First-principles data

[r²SCAN+rVV10] Ba3SiO in Pm-3m: imaginary part of the interband dielectric function at 3 eV = 7.4, imaginary part of the interband dielectric function at 5 eV = 3.8
[DFT (r2SCAN)] hexagonal Ga1 N2 Sn1 Zr4 in P-6m2, no. 187: imaginary part of the interband dielectric function at 0.5 eV = 50, imaginary part of the interband dielectric function at 0.75 eV = 36, imaginary part of the interband dielectric function at 1 eV = 30, imaginary part of the interband dielectric function at 1.25 eV = 23, imaginary part of the interband dielectric function at 1.5 eV = 19, imaginary part of the interband dielectric function at 2 eV = 21
[DFT (r2SCAN)] CaLaNi2Ga4 in Amm2: imaginary part of the interband dielectric function at 0.5 eV = 78, imaginary part of the interband dielectric function at 0.75 eV = 44, imaginary part of the interband dielectric function at 1 eV = 28, imaginary part of the interband dielectric function at 1.25 eV = 23, imaginary part of the interband dielectric function at 1.5 eV = 19, imaginary part of the interband dielectric function at 2 eV = 14
[DFT (r2SCAN)] hexagonal B6 Cr2 Sc1 in P6/mmm, no. 191: imaginary part of the interband dielectric function at 0.5 eV = 39, imaginary part of the interband dielectric function at 0.75 eV = 36, imaginary part of the interband dielectric function at 1 eV = 29, imaginary part of the interband dielectric function at 1.25 eV = 30, imaginary part of the interband dielectric function at 1.5 eV = 27, imaginary part of the interband dielectric function at 2 eV = 19
[DFT (r2SCAN)] Pd7AgSe2 in I4/mmm: imaginary part of the interband dielectric function at 3 eV = 10, imaginary part of the interband dielectric function at 5 eV = 4.2
[DFT (r2SCAN)] rhombohedral Ba2 Ca1 Mg9 in R-3m, no. 166: imaginary part of the interband dielectric function at 0.5 eV = 121, imaginary part of the interband dielectric function at 0.75 eV = 61, imaginary part of the interband dielectric function at 1 eV = 34, imaginary part of the interband dielectric function at 1.25 eV = 19, imaginary part of the interband dielectric function at 1.5 eV = 14, imaginary part of the interband dielectric function at 2 eV = 12
[DFT (r2SCAN)] Ba2Mg3In4Al in P-4m2: imaginary part of the interband dielectric function at 0.5 eV = 50, imaginary part of the interband dielectric function at 0.75 eV = 24, imaginary part of the interband dielectric function at 1 eV = 25, imaginary part of the interband dielectric function at 1.25 eV = 16, imaginary part of the interband dielectric function at 1.5 eV = 16, imaginary part of the interband dielectric function at 2 eV = 19
[DFT (r2SCAN)] trigonal Pt12 Si7 Y2 in P-3, no. 147: imaginary part of the interband dielectric function at 0.5 eV = 74, imaginary part of the interband dielectric function at 0.75 eV = 54, imaginary part of the interband dielectric function at 1 eV = 40, imaginary part of the interband dielectric function at 1.25 eV = 34, imaginary part of the interband dielectric function at 1.5 eV = 24, imaginary part of the interband dielectric function at 2 eV = 17
[DFT (r2SCAN)] orthorhombic B2 Ir1 Nb2 in Immm, no. 71: imaginary part of the interband dielectric function at 0.5 eV = 71, imaginary part of the interband dielectric function at 0.75 eV = 52, imaginary part of the interband dielectric function at 1 eV = 45, imaginary part of the interband dielectric function at 1.25 eV = 38, imaginary part of the interband dielectric function at 1.5 eV = 29, imaginary part of the interband dielectric function at 2 eV = 24
[DFT (r2SCAN)] tetragonal La4 Ni1 in I4/m, no. 87: imaginary part of the interband dielectric function at 0.5 eV = 79, imaginary part of the interband dielectric function at 0.75 eV = 60, imaginary part of the interband dielectric function at 1 eV = 44, imaginary part of the interband dielectric function at 1.25 eV = 39, imaginary part of the interband dielectric function at 1.5 eV = 34, imaginary part of the interband dielectric function at 2 eV = 24
[DFT (r2SCAN)] tetragonal ordered Ba0.5Ca0.5Zn in P4/mmm, no. 123: imaginary part of the interband dielectric function at 3 eV = 5.5, imaginary part of the interband dielectric function at 5 eV = 2.6
[DFT (r2SCAN)] tetragonal Ca2 Ir3 Ru1 Si4 in P-4m2, no. 115: imaginary part of the interband dielectric function at 3 eV = 11, imaginary part of the interband dielectric function at 5 eV = 6.1
[DFT (r2SCAN)] BaSrCa2Ag4 in R-3m: imaginary part of the interband dielectric function at 3 eV = 6.4, imaginary part of the interband dielectric function at 5 eV = 3.4
[DFT (r2SCAN)] orthorhombic Co1 Fe3 in Pmma, no. 51: imaginary part of the interband dielectric function at 0.5 eV = 43, imaginary part of the interband dielectric function at 0.75 eV = 29, imaginary part of the interband dielectric function at 1 eV = 24, imaginary part of the interband dielectric function at 1.25 eV = 22, imaginary part of the interband dielectric function at 1.5 eV = 20, imaginary part of the interband dielectric function at 2 eV = 19
[DFT (r2SCAN)] tetragonal Ag1 In3 La2 Zn4 in P-4m2, no. 115: imaginary part of the interband dielectric function at 0.5 eV = 70, imaginary part of the interband dielectric function at 0.75 eV = 37, imaginary part of the interband dielectric function at 1 eV = 25, imaginary part of the interband dielectric function at 1.25 eV = 23, imaginary part of the interband dielectric function at 1.5 eV = 21, imaginary part of the interband dielectric function at 2 eV = 21
[DFT (r2SCAN)] MnNi2Zn2 in C2/m: imaginary part of the interband dielectric function at 3 eV = 12, imaginary part of the interband dielectric function at 5 eV = 6.2
[DFT (r2SCAN)] cubic F12 Na1 Rb4 Zn3 in Im-3m, no. 229: imaginary part of the interband dielectric function at 3 eV = 0.83, imaginary part of the interband dielectric function at 5 eV = 0.00
[DFT (r2SCAN)] tetragonal Au1 Fe1 Sc2 in P4/mmm, no. 123: imaginary part of the interband dielectric function at 0.5 eV = 18, imaginary part of the interband dielectric function at 0.75 eV = 10, imaginary part of the interband dielectric function at 1 eV = 14, imaginary part of the interband dielectric function at 1.25 eV = 15, imaginary part of the interband dielectric function at 1.5 eV = 16, imaginary part of the interband dielectric function at 2 eV = 13
[DFT (r2SCAN)] orthorhombic Ir1 Rh5 in Cmmm, no. 65: imaginary part of the interband dielectric function at 0.5 eV = 130, imaginary part of the interband dielectric function at 0.75 eV = 71, imaginary part of the interband dielectric function at 1 eV = 58, imaginary part of the interband dielectric function at 1.25 eV = 52, imaginary part of the interband dielectric function at 1.5 eV = 49, imaginary part of the interband dielectric function at 2 eV = 33
[DFT (r2SCAN)] rhombohedral La1 Pd1 Pt1 Zn1 in R3m, no. 160: imaginary part of the interband dielectric function at 0.5 eV = 72, imaginary part of the interband dielectric function at 0.75 eV = 60, imaginary part of the interband dielectric function at 1 eV = 33, imaginary part of the interband dielectric function at 1.25 eV = 22, imaginary part of the interband dielectric function at 1.5 eV = 22, imaginary part of the interband dielectric function at 2 eV = 13
[DFT (r2SCAN)] TiNiZn2 in F-43m: imaginary part of the interband dielectric function at 3 eV = 13, imaginary part of the interband dielectric function at 5 eV = 9.3
[DFT (r2SCAN)] cubic Mo1 Ti2 V1 in F-43m, no. 216: imaginary part of the interband dielectric function at 3 eV = 17, imaginary part of the interband dielectric function at 5 eV = 10
[DFT (r2SCAN)] monoclinic C5 Ca4 Rh3 in C2/m, no. 12: imaginary part of the interband dielectric function at 0.5 eV = 18, imaginary part of the interband dielectric function at 0.75 eV = 22, imaginary part of the interband dielectric function at 1 eV = 13, imaginary part of the interband dielectric function at 1.25 eV = 9.0, imaginary part of the interband dielectric function at 1.5 eV = 10, imaginary part of the interband dielectric function at 2 eV = 7.0
[DFT (r2SCAN)] tetragonal Bi1 Ho5 Ni2 in I4/mcm, no. 140: imaginary part of the interband dielectric function at 3 eV = 11, imaginary part of the interband dielectric function at 5 eV = 7.4